{"compound": "monoclinic NiCu2O2", "space_group": "C2/c", "method": "r²SCAN+U", "MFP above which phonons contribute half of κL at 300 K from the Boltzmann transport equation with r²SCAN+U [nm]": 14.4, "4-phonon to total scattering rate ratio τ_4ph⁻¹/τ_tot⁻¹ for heat-carrying modes (phonon BTE, r2SCAN+U, 300 K) [%]": 17.0, "fraction of bulk lattice thermal conductivity retained at a grain size of 50 nm (300 K, r2SCAN+U) [%]": 67.3}
{"compound": "tetragonal dibarium ferrite", "space_group": "P4/mmm", "method": "r²SCAN+U", "MFP above which phonons contribute half of κL at 300 K from the Boltzmann transport equation with r²SCAN+U [nm]": 20.3, "4-phonon to total scattering rate ratio τ_4ph⁻¹/τ_tot⁻¹ for heat-carrying modes (phonon BTE, r2SCAN+U, 300 K) [%]": 6.6}
{"compound": "triclinic Ba2Cu7As6O24", "space_group": "P-1", "method": "r²SCAN+U", "MFP above which phonons contribute half of κL at 300 K from the Boltzmann transport equation with r²SCAN+U [nm]": 24.6, "4-phonon to total scattering rate ratio τ_4ph⁻¹/τ_tot⁻¹ for heat-carrying modes (phonon BTE, r2SCAN+U, 300 K) [%]": 16.3, "fraction of bulk lattice thermal conductivity retained at a grain size of 50 nm (300 K, r2SCAN+U) [%]": 71.6}
{"compound": "tetragonal Fe8Co3ZnO16", "space_group": "P-4m2", "method": "r²SCAN+U", "MFP above which phonons contribute half of κL at 300 K from the Boltzmann transport equation with r²SCAN+U [nm]": 187.3, "4-phonon to total scattering rate ratio τ_4ph⁻¹/τ_tot⁻¹ for heat-carrying modes (phonon BTE, r2SCAN+U, 300 K) [%]": 4.0}
{"compound": "orthorhombic Ni2LiO4", "space_group": "Imma", "method": "r²SCAN+U", "MFP above which phonons contribute half of κL at 300 K from the Boltzmann transport equation with r²SCAN+U [nm]": 88.6, "4-phonon to total scattering rate ratio τ_4ph⁻¹/τ_tot⁻¹ for heat-carrying modes (phonon BTE, r2SCAN+U, 300 K) [%]": 2.1}
{"compound": "tetragonal Re3Ni34O40", "space_group": "I4/mmm", "method": "r²SCAN+U", "MFP above which phonons contribute half of κL at 300 K from the Boltzmann transport equation with r²SCAN+U [nm]": 183.3, "4-phonon to total scattering rate ratio τ_4ph⁻¹/τ_tot⁻¹ for heat-carrying modes (phonon BTE, r2SCAN+U, 300 K) [%]": 5.5}
{"compound": "monoclinic CoSrF5", "space_group": "P21/c", "method": "r²SCAN+U", "MFP above which phonons contribute half of κL at 300 K from the Boltzmann transport equation with r²SCAN+U [nm]": 7.8, "4-phonon to total scattering rate ratio τ_4ph⁻¹/τ_tot⁻¹ for heat-carrying modes (phonon BTE, r2SCAN+U, 300 K) [%]": 14.8}
{"compound": "tetragonal NiZnMg30O32", "space_group": "P4/mmm", "method": "r²SCAN+U", "MFP above which phonons contribute half of κL at 300 K from the Boltzmann transport equation with r²SCAN+U [nm]": 346.7, "4-phonon to total scattering rate ratio τ_4ph⁻¹/τ_tot⁻¹ for heat-carrying modes (phonon BTE, r2SCAN+U, 300 K) [%]": 4.2}
{"compound": "triclinic MoZr2O6", "space_group": "P-1", "method": "r²SCAN+U", "MFP above which phonons contribute half of κL at 300 K from the Boltzmann transport equation with r²SCAN+U [nm]": 52.0, "4-phonon to total scattering rate ratio τ_4ph⁻¹/τ_tot⁻¹ for heat-carrying modes (phonon BTE, r2SCAN+U, 300 K) [%]": 2.0}
{"compound": "monoclinic Mn5O8", "space_group": "C2/m", "method": "r²SCAN+U", "MFP above which phonons contribute half of κL at 300 K from the Boltzmann transport equation with r²SCAN+U [nm]": 50.8, "4-phonon to total scattering rate ratio τ_4ph⁻¹/τ_tot⁻¹ for heat-carrying modes (phonon BTE, r2SCAN+U, 300 K) [%]": 4.9, "r2SCAN+U isotope effect P = κ_pure/κ_nat − 1 on the lattice thermal conductivity at 300 K [%]": 0.1}
{"compound": "triclinic Sr6LaMnB6O18", "space_group": "P-1", "method": "r²SCAN+U", "MFP above which phonons contribute half of κL at 300 K from the Boltzmann transport equation with r²SCAN+U [nm]": 12.8, "4-phonon to total scattering rate ratio τ_4ph⁻¹/τ_tot⁻¹ for heat-carrying modes (phonon BTE, r2SCAN+U, 300 K) [%]": 13.0}
{"compound": "Mg8Mn3O11", "space_group": "R-3m", "method": "r²SCAN+U", "MFP above which phonons contribute half of κL at 300 K from the Boltzmann transport equation with r²SCAN+U [nm]": 10.4, "4-phonon to total scattering rate ratio τ_4ph⁻¹/τ_tot⁻¹ for heat-carrying modes (phonon BTE, r2SCAN+U, 300 K) [%]": 9.4, "r2SCAN+U isotope effect P = κ_pure/κ_nat − 1 on the lattice thermal conductivity at 300 K [%]": 3.9}